DFT results

formula & space group & case & functional & remark & combined contribution of all hydrogen atoms to the net spin magnetisation [electrons] & combined contribution of all hafnium atoms to the net spin magnetisation [electrons] & combined contribution of all oxygen atoms to the net spin magnetisation [electrons] & combined contribution of all titanium atoms to the net spin magnetisation [electrons] \\
\hline
polar orthorhombic hafnia & Pca2$_{1}$, No. 29 & Ti–H defect pair (Ti$_{Hf}$–H$_{i}$), q = -2, S = 1/2, approximately C1 symmetry & DD-PBE0 on HSE06 geometries & the electron may be partly the host's own & 0.01 & 0.02 & 0.06 & 0.92 \\